Simulation summary

crystal, space group, case, theory, "bulk resistivity × MFP, c direction [10⁻¹⁶ Ω m²]"
Cu5Sn, R32, using the Cu5Ge cell parameters, r²SCAN, 11.37